First-principles data

## Al1 Cs3 O3 (space group No. 14)
r2SCAN results
remark: doubtful: it includes the strain energy of another functional's geometry
E_form: -2.12 eV atom⁻¹